YNiSb (P63/mmc)
functional: WC
remark: doubtful: the k-mesh, or the interpolation on it, may be too coarse
average DOS within approximately ±0.2 eV of the Fermi level: 0.443 states/eV per atom

Ni<sub>2</sub>BaP<sub>2</sub> (I4/mmm, #139)
functional: DFT-PBEsol
average DOS within approximately ±0.2 eV of the Fermi level: 0.727 states/eV per atom